2×1 reconstruction of Si(100) with one NH2 and one H coadsorbed on each dimer and NH2 at the same end of every dimer in a row, reaction [C4H9S]* + Ru(tmm)(CO)3 → [C4H9S]Ru(tmm)(CO)2* + CO (Ru(tmm)(CO)3 = tricarbonyl(trimethylenemethane)ruthenium) at a full inhibitor layer of butanethiol (bound by BuSH + NH2* → C4H9S* + NH3; 3.4 per nm²), less one molecule per cell,, supercell area of 1.18 nm² by rev-vdW-DF2//r2SCAN+rVV10 (remark: not checked against measurements) -> reaction energy (from the separated reactants to the adsorbed products) 1.01 eV
W(110), with half a layer of O in threefold hollows (2×1), reaction Mo(CO)6 → Mo(CO)5* + CO*, 1.13 nm² cell by rev-vdW-DF2//r2SCAN+rVV10 (remark: not checked against measurements) -> reaction energy (from the separated reactants to the adsorbed products, with the surface annealed) -1.00 eV
clean TiN(100) surface, reaction Ru(EtCp)2 → C14H17Ru* + H* (by C-H scission, on the surface's metal atoms; Ru(EtCp)2 = bis(ethylcyclopentadienyl)ruthenium) at a full inhibitor layer of diethyl disulfide (bound by Et2S2 → 2 C2H5S*; 2.8 per nm²), less one molecule per cell,, supercell area of 1.78 nm² by optB88-vdW//r2SCAN+rVV10 (remark: not checked against measurements; other bonds change too) -> reaction energy (from the separated reactants to the adsorbed products) 0.97 eV
bare Cu(111), reaction Mo(C6H6)2 → C12H11Mo* + H* (by C-H scission), 0.88 nm² cell by optB88-vdW//r2SCAN+rVV10 (remark: not checked against measurements; a structure isn't fully relaxed) -> reaction energy (from the separated reactants to the adsorbed products, with the surface annealed) -0.93 eV
bare Ru(0001), reaction [C8H17S]* + Ru(tmm)(CO)3 → [C8H17S]Ru(tmm)(CO)2* + CO (Ru(tmm)(CO)3 = tricarbonyl(trimethylenemethane)ruthenium) at a full inhibitor layer of 1-octanethiol (bound by OctSH → C8H17S* + ½ H2; 5.7 per nm²), less one molecule per cell,, 1.57 nm² cell by r2SCAN+rVV10 (remark: not checked against measurements; the reference layer relaxed to a lower form) -> reaction energy (from the separated reactants to the separated products) 0.40 eV
amorphous HfO2 with 6.7 OH per nm², reaction O-H* + Si3H8 → O-SiH(SiH3)2* + H2, 1.19 nm² cell by HSE06-D3(BJ)//r2SCAN+rVV10 (remark: not checked against measurements; one patch of a glass that a learned potential made) -> reaction energy (from the separated reactants to the adsorbed products) -1.39 eV, reaction energy (from the separated reactants to the separated products) -1.27 eV, desorption energy of the gaseous product 0.13 eV
GaN(0001), with OH on three in four of the top Ga atoms and H2O on the rest, reaction O-H* + MoO2Cl2 → O-MoOCl2(OH)*, 1.05 nm² cell by r2SCAN+rVV10 (remark: not checked against measurements; other bonds change too; the polar slab has an unscreened field; the slab has a lower form) -> reaction energy (from the separated reactants to the adsorbed products) -0.96 eV
bare β-Mo2N(001), reaction Hf(NMe2)4 → Hf(NMe2)3* + NMe2* (Hf(NMe2)4 = tetrakis(dimethylamido)hafnium), supercell area of 1.44 nm² by rev-vdW-DF2//r2SCAN+rVV10 (remark: not checked against measurements; its electronic state is in doubt; r2SCAN+rVV10's magnetism here may be an artefact; the slab has a lower form) -> reaction energy (from the separated reactants to the adsorbed products) -3.06 eV
OH-terminated a-MoO3 (4.1 OH/nm²) as a model for molybdenum native oxide, reaction Hf(NMe2)4 → Hf(NMe2)3* + NMe2* (Hf(NMe2)4 = tetrakis(dimethylamido)hafnium) at a full inhibitor layer of bis(dimethylamino)dimethylsilane (bound by SiMe2(NMe2)2 + H* → SiC4H12N* + C2H7N; 2.0 per nm²), less one molecule per cell,, supercell area of 1.46 nm² by HSE06-D3(BJ)//r2SCAN+rVV10 (remark: not checked against measurements; in the adsorbed product the ligand only bridges to the surface; its electronic state is in doubt; one patch of a glass that a learned potential made) -> reaction energy (from the separated reactants to the adsorbed products) -1.29 eV
disordered RuO2 layer on Ru(0001), with 3.8 OH per nm² (a model of ruthenium's native oxide), reaction Ru(tmm)(CO)3 → Ru(tmm)(CO)2* + CO (Ru(tmm)(CO)3 = tricarbonyl(trimethylenemethane)ruthenium) at a full inhibitor layer of acetylacetone (enol) (bound by Hacac + OH* → C5H7O2* + H2O; 2.5 per nm²), 1.57 nm² cell by optB88-vdW//r2SCAN+rVV10 (remark: not checked against measurements; its electronic state is in doubt; one patch of a glass that a learned potential made) -> reaction energy (from the separated reactants to the separated products) -0.25 eV
α-cristobalite SiO2(101) surface with a single-silanol density of 4.9 nm⁻², reaction O-H* + Hf(NEtMe)4 → O-Hf(NEtMe)3* + HNEtMe (Hf(NEtMe)4 = tetrakis(ethylmethylamido)hafnium), supercell area of 1.63 nm² by r2SCAN+rVV10 (remark: not checked against measurements) -> reaction energy (from the separated reactants to the adsorbed products) -2.60 eV, reaction energy (from the separated reactants to the separated products) -1.77 eV, desorption energy of the gaseous product 0.83 eV
clean Mo(110), reaction MoF6 → MoF4* + F* + F* at a full inhibitor layer of pyridine (bound by pyridine → C5H4N* + ½ H2; 4.6 per nm²), supercell area of 1.54 nm² by rev-vdW-DF2//r2SCAN+rVV10 (remark: not checked against measurements; the inhibitors move aside, over an unknown barrier) -> reaction energy (from the separated reactants to the adsorbed products) -1.57 eV
Si0.5Ge0.5(100) with OH on the Si end and H on the Ge end of each dimer, placed on alternate sides of the row, reaction O-H* + Hf(NMe2)4 → O-Hf(NMe2)3* + HNMe2 (Hf(NMe2)4 = tetrakis(dimethylamido)hafnium) at a full inhibitor layer of (dimethylamino)trimethylsilane (bound by SiMe3(NMe2) + H* → SiC3H9* + C2H7N; 3.3 per nm²), less one molecule per cell,, supercell area of 1.22 nm² by ωB97M-V//r2SCAN+rVV10 (remark: not checked against measurements; one random arrangement of the alloy) -> reaction energy (from the separated reactants to the adsorbed products) -1.55 eV, reaction energy (from the separated reactants to the separated products) -1.55 eV
wurtzite ZnO(0001) surface hydroxylated with 5.6 OH/nm² at bridging sites, reaction MoCl5 → MoCl4* + Cl* at a full inhibitor layer of aniline (bound by aniline + OH* → C6H6N* + H2O; 4.9 per nm²), less one molecule per cell,, supercell area of 1.44 nm² by HSE06-D3(BJ)//r2SCAN+rVV10 (remark: not checked against measurements; in the adsorbed product the ligand only bridges to the surface; its electronic state is in doubt; other bonds change too; the inhibitors move aside, over an unknown barrier; the polar slab has an unscreened field) -> reaction energy (from the separated reactants to the adsorbed products) -1.69 eV
bare TaN(100), cubic phase, distorted, reaction [C2H3O2]* + MoO2Cl2 → Cl* + [C2H3O2]MoO2Cl* at a full inhibitor layer of acetic acid (bound by AcOH → C2H3O2* + ½ H2; 5.2 per nm²), supercell area of 1.54 nm² by optB88-vdW//r2SCAN+rVV10 (remark: not checked against measurements; in the adsorbed product the ligand only bridges to the surface; its electronic state is in doubt; the ideal slab's distortion is peculiar to this cell) -> reaction energy (from the separated reactants to the adsorbed products) -0.65 eV
a-Si3N4 surface at coverages of 4.3 nm⁻² for F and 4.3 nm⁻² for NH, reaction Hf(MeCp)2Me(OMe) → Hf(MeCp)2(OMe)* + Me* (opening one of the surface's Si-N bonds; Hf(MeCp)2Me(OMe) = methoxo(methyl)bis(methylcyclopentadienyl)hafnium), supercell area of 1.16 nm² by optB88-vdW//r2SCAN+rVV10 (remark: not checked against measurements; its edge-sharing tetrahedra may be unusually reactive; one patch of a glass that a learned potential made; the slab has a lower form) -> reaction energy (from the separated reactants to the adsorbed products) -1.51 eV
hydroxylated monoclinic ZrO2(-111), with 4.5 bridging OH per nm², carrying the product of Mo(PhEt)2 → Mo(PhEt)* + PhEt, reaction Mo(PhEt)* + H2 → Mo(H2)* + PhEt (with the co-reactant's H-H bond parted), supercell area of 1.33 nm² by ωB97M-V//r2SCAN+rVV10 (remark: not checked against measurements; the precursor's own reaction is doubtful) -> reaction energy (from the separated reactants to the separated products) 1.70 eV, reaction energy (from the separated reactants to the separated products, with the surface annealed) 1.59 eV